Ru(CO)⁺ + PH3 + 2e⁻ channel in electron ionization of gas-phase Ru(CO)(PH3) by ωB97M-V//ωB97X-D3(BJ) (remark: not checked against measurements; a ground state's spin is unsure) -> thermochemical threshold energy at 0 K 8.62 eV